Simulation summary

alpha-disodium disulfide by PBEsol => lattice constant a 7.589 Å, c-axis lattice parameter 5.268 Å, crystallographic density D_x 2.087 g/cm³, mean NN distance 2.501 Å, smallest separation between any sodium atom and another atom 2.829 Å [experiment: a = 7.629, c = 5.394 Å (α, Na2O2 type, X-ray diffraction), density 2.01 g/cm³ (α, Na2O2 type)]
GaAl₇N₈ (P3m1, #156) by PBEsol => lattice constant a 3.122 Å, c-axis lattice parameter 20.05 Å, crystallographic density D_x 3.638 g/cm³, mean NN distance 1.897 Å